Calculated properties

Within a mean-field microkinetic model on optB88-vdW//rev-vdW-DF2 (worse than guessing on published processes), thermal ALD of Cu on Cu(111) from [Cu(Me-amd)]2, then O3, then H2 (doses: 10 Pa for 2 s then 100 Pa for 10 s then 100 Pa for 10 s, with 5 s purges, Me-amd: N,N'-dimethylacetamidinate) (remark: this model missed its lab check; the precursor already loosens a ligand as it lands; the model has no sink for the precursor's carbon, so any that stays limits growth; saturation is unsure, as dense layers rebuild the surface) is found to have a lower bound of the atomic layer deposition temperature window, scanned over 50–400 °C of 100 °C.
Within a mean-field microkinetic model on rev-vdW-DF2 (worse than guessing on published processes), the thermal ALD cycle Rh(CH₂CHCH₂)₃ / purge / H₂ / purge for Rh on Rh(100) (doses: 10 Pa for 2 s then 100 Pa for 10 s, with 5 s purges) (remark: this model missed its lab check; the precursor already loosens a ligand as it lands; the model has no sink for the precursor's carbon, so any that stays limits growth; saturation is unsure, as dense layers rebuild the surface; rests on which adsorbates are assumed to crowd each other; the precursor may go on decomposing, so the real window may end far lower; the film may be impure; the window has gaps) is found to have a lower bound of the atomic layer deposition temperature window, scanned over 50–400 °C of 50 °C.
Within a mean-field microkinetic model on r2SCAN+rVV10//rev-vdW-DF2 (worse than guessing on published processes), two-step thermal ALD of Ru on Ru(101̄1) with a (DMPD)(EtCp)Ru half-cycle followed by the HCOOH half-cycle (doses: 10 Pa for 2 s then 100 Pa for 10 s, with 5 s purges, dmpd: 2,4-dimethylpentadienyl) (remark: this model missed its lab check; the model has no sink for the precursor's carbon, so any that stays limits growth) is found to have a lower bound of the atomic layer deposition temperature window, scanned over 50–400 °C of 400 °C.
thermal ALD of Ni on Ni(111) from Ni(tmeda)Cl2, then CH3CH2I, then H2 (doses: 10 Pa for 2 s then 100 Pa for 10 s then 100 Pa for 10 s, with 5 s purges, tmeda: tetramethylethylenediamine) was studied in a mean-field microkinetic model on rev-vdW-DF2 (worse than guessing on published processes) (remark: this model missed its lab check; the model has no sink for the precursor's carbon, so any that stays limits growth), where its lower bound of the atomic layer deposition temperature window, scanned over 50–400 °C equals 175 °C.
thermal ALD of ZrSi2 on Si-terminated ZrSi2(021) (axes c < a < b) from ZrI4, then Si2H6 (doses: 10 Pa for 2 s then 100 Pa for 10 s, with 5 s purges) was studied in a mean-field microkinetic model on optB88-vdW//rev-vdW-DF2 (worse than guessing on published processes) (remark: this model missed its lab check; some by-products' volatility is assumed), where its lower bound of the atomic layer deposition temperature window, scanned over 50–400 °C equals 300 °C and its upper edge of the ALD window within the scanned range of 50 to 400 °C equals 400 °C.
thermal ALD of NiSi on Ni/Si-terminated NiSi(111) from Ni(CO)4, then SiH2I2 (doses: 10 Pa for 2 s then 100 Pa for 10 s, with 5 s purges) was studied in a mean-field microkinetic model on r2SCAN+rVV10//rev-vdW-DF2 (worse than guessing on published processes) (remark: this model missed its lab check; growth from the precursor alone may be false; the model has no sink for the precursor's carbon, so any that stays limits growth; some by-products' volatility is assumed; a dose's limit may be the assumed depth at some temperatures; near this end, the deposit may be partly another silicide or the metal), where its lower bound of the atomic layer deposition temperature window, scanned over 50–400 °C equals 350 °C.